Computed values

HBr adsorbed on the clean β-Si₃N₄(101̄0) surface, non-dissociative adsorption, θ = 0.76 nm⁻² | ωB97M-V//r2SCAN+rVV10 (remark: not checked against measurements; at best metastable, as a reacted form is lower in r2SCAN+rVV10) | binding energy to the surface (negative if bound) -0.69 eV
tungsten disulfide (WS₂), primary knock-on tungsten atom, 2H polytype (6 S neighbours), 150-atom box at 0 K on the r2SCAN+rVV10 lattice, knock-on aimed ~3° off one bond, into its partner, 3° from head-on at a bonded neighbour, 130° from the c axis, clearing the S atom 2.4 Å ahead by 0.1 Å, single 27.1 eV knock-on run | HSE06 on r2SCAN geometries (remark: not checked against measurements) | trajectory's peak potential energy above that of the defect-free crystal 22.49 eV
gas-phase oxidative addition Rh(hfac)(CO)₂ + NH₃ → RhH(hfac)(NH₂)(CO)₂, hfac: hexafluoroacetylacetonate | ωB97X-D3(BJ) | N···H separation in the product after cleavage of this bond 2.51 Å | product Mayer bond order for the broken nitrogen–hydrogen bond 0.02 | distance between the newly bonded Rh and N atoms in the product 2.00 Å | Mayer bond order of the new Rh-N bond in the product 0.96 | distance between the newly bonded Rh and H atoms in the product 1.53 Å | Mayer bond order of the new Rh-H bond in the product 0.90
solution-phase Si-Si bond oxidation of Si(SiH₃)F₂-SiH₃ (Si cluster model, oxidizer: H₂O₂, solvent: water), extra explicit H2O: 2, etchant: 1 mol/L, reaction type: multistep oxidation | DLPNO-CCSD(T)/CBS//B3LYP-D4 plus ωB97M-V/SMD solvation (remark: this method missed its lab check) | activation free energy at 25 °C (largest rise from the reactants or any earlier minimum) 79.4 kJ mol⁻¹ | log10 of the Eyring rate constant per bond (s⁻¹) at 25 °C and 1 M etchant -1.1
α-cristobalite SiO₂(101) with a single-silanol surface concentration of 4.9 × 10¹⁴ cm⁻², reaction O-SiH2I* + N2O → O-SiHI(OH)* + N2 (oxidant's insertion; following O-H* + SiH2I2 → O-SiH2I* + HI; the grafted Si is bonded to one O of the surface), A_cell = 1.63 nm² | HSE06-D3(BJ)//r2SCAN+rVV10 (remark: not checked against measurements) | ΔE‡ relative to the adsorbed reactants 2.04 eV | transition-state energy relative to the separated reactants 1.74 eV | reverse barrier from the adsorbed products 6.09 eV | maximum rise in energy from any state to a later one on the full reaction and desorption profile 2.04 eV
first intermediate in the aqueous cleavage of the B-O bond of B(OH)2-OSi(OH)3 (a cluster model of borosilicate glass) by acid hydrolysis with H3O⁺, 4 further explicit waters, etchant at 1 mol/L, associative path; at this point: adduct | B3LYP-D4/C-PCM | B–O distance to the leaving group 1.437 Å
near-interface V_Ge in a SiO₂/Si₀.₇₅Ge₀.₂₅(001) stack (Si₀.₇₅Ge₀.₂₅ strained to the Si lattice), at a depth of 2.1 Å in the Si₀.₇₅Ge₀.₂₅ from interface 1, with 1 Ge + 3 Si as nearest neighbors | HISS (remark: one site in one model; the defect moves or rebonds away from this site; includes a wider rearrangement of the stack; its rebonding leaves an atom further out short of a bond; the same calculation in HSE06 missed its lab check) | effective correlation energy U for defect charge q = 0 0.58 eV | effective correlation energy U for defect charge q = -1 1.00 eV
reaction cyclo[C(CCH2)CCHCHCH]* → cyclo[CCCHCHCH]* + CH2C* on Co/Si-terminated CoSi2(110) | harmonic transition-state theory on optB88-vdW//rev-vdW-DF2 (remark: the same calculation in rev-vdW-DF2 missed its lab check on barriers; the barrier may be too low, as DFT didn't follow the whole path) | log₁₀ of the forward rate constant kf (s⁻¹) at 200 °C -5.1 | log₁₀ of the forward rate constant kf (s⁻¹) at 300 °C -1.8 | log₁₀ of the forward rate constant kf (s⁻¹) at 400 °C 0.5
conversion of surface-bound N₂H₄ to surface-bound NH₂NH and one H adatom on Ir(111) with acac preadsorbed at an areal density of 1.9 nm⁻², 1.61 nm² cell, acac: acetylacetonate | r2SCAN+rVV10//rev-vdW-DF2 (remark: not checked against measurements) | energy of reaction with all species adsorbed separately -0.18 eV
zinc blende boron phosphide, Ir_B defect | r2SCAN with HSE06 band edges (remark: spin-orbit coupling matters here, and is left out; less sure for a partly filled d or f shell) | (2+/+) CTL above the VBM 0.38 eV | (2+/+) CTL below the CBM 1.58 eV | (+/0) CTL above the VBM 0.97 eV | (+/0) CTL below the CBM 0.99 eV
platinum dialuminide (PtAl₂) [Fm3̄m], P interstitial migration, at rest: P in a Pt site, Pt expelled, highest 3D-diffusion saddle, P neighbours 4 Al, 3 Pt, host Al off lattice sites | r²SCAN | lower local-mode energy ħω_⊥ of phosphorus transverse to the path (frozen host) 35 meV | upper local-mode energy ħω_⊥ of phosphorus transverse to the path (frozen host) 43 meV
amorphous Ga-Zn oxide (Ga:Zn = 2:1), Zn atom (bonded to 4 O; 2.93 Å from the defect) at interstitial H (charge +1; as a hydroxyl; nearest metals Ga at 2.5 Å, Ga at 2.6 Å, Ga at 2.7 Å, Zn at 2.9 Å and Ga at 2.9 Å) | HSE06 on r2SCAN geometries (remark: such values missed their lab check; a learned potential made the glass; includes a lasting rearrangement of the glass) | zinc-67 quadrupolar coupling C_Q -28.6 MHz
gas-phase NH₃ activation by CoH(PF₃)₃ through oxidative addition to yield CoH₂(NH₂)(PF₃)₃ | transition-state theory with Eckart tunneling on ωB97M-V//ωB97X-D3(BJ) (remark: this method missed its lab check on rates; a lower saddle may exist; needs a change of spin, so may be far slower; may be far slower at low pressure; the pair may be trapped as a complex; a path in another spin may be far faster) | log10 of the reaction probability per collision (100 °C, quintet path, high-pressure limit) -52.1 | log10 of the reaction probability per collision (200 °C, quintet path, high-pressure limit) -41.7 | log10 of the reaction probability per collision (300 °C, quintet path, high-pressure limit) -34.9 | log10 of the reaction probability per collision (400 °C, quintet path, high-pressure limit) -30.1
shorted MIM capacitor with a wurtzite AlN(0001) dielectric and W(110) electrodes, 8 cation planes thick, bcc W strained to fit the film, abrupt single-domain model, polarized from bottom to top, with one N vacancy in the outermost layer at the top interface, one per 42 Å², neutral cell, planes counted from the interface that the polarization points away from | r2SCAN+rVV10 (remark: not checked against measurements) | out-of-plane polar cation–anion displacement in cation layer 7 0.60 Å
gas-phase protolysis Ru(MeCp)2 + HCl → Ru(MeCp)Cl + MeCpH, MeCpH: 1-methylcyclopentadiene | PW6B95-D3(BJ)//ωB97X-D3(BJ) (remark: the same calculation in ωB97M-V missed its lab check on transition metals' reaction enthalpies) | ΔH_rxn at 298 K 191.9 kJ mol⁻¹
Si₃N₄ layer on the (001) surface of silicon, N atom (bonded to 2 Si at 1.63 to 1.65 Å with an angle of 133°; 2.9 Å from the defect's centre; 0.3 Å into the amorphous Si3N4 from the interface) at interstitial H (charge +1; 2.2 Å into the Si from the interface) in a stack | HSE06 ΔSCF (remark: atoms' shifts narrowly missed their lab check; one small model of the interface) | N 1s BE shift vs. the same atom without the defect 0.79 eV